Calculated properties

4H-silicon carbide (P6_3mc), substitutional As impurity at the Si site neighboring a substitutional vanadium impurity at the Si site, 4H polytype, charge 0, spin 1, on the hexagonal site of Si and the quasi-cubic site of Si, about Cs symmetry, nucleus: Si with 4 C at 1.83 to 1.91 Å, 3.1 Å from the atom with the most spin, mean of 2 alike by DD-PBE0 on HSE06 geometries (remark: the isotropic part lacks core polarization) -> ²⁹Si isotropic hyperfine coupling constant -15.0 MHz, anisotropic ²⁹Si hyperfine constant b (A∥ = a + 2b) -0.92 MHz
diamond cubic Si (Fd-3m), B on Si's site next to interstitial Ni, charge 0, spin 1/2, about Cs symmetry, nucleus: Si with 1 B at 2.17 Å, 3 Si at 2.38 to 2.42 Å and 1 Ni at 2.54 Å, 2.54 Å from the atom with the most spin by PBEsol on HSE06 geometries (remark: another electronic state than HSE06's; the isotropic part lacks core polarization) -> ²⁹Si isotropic hyperfine coupling constant -2.43 MHz, anisotropic ²⁹Si hyperfine constant b (A∥ = a + 2b) 0.99 MHz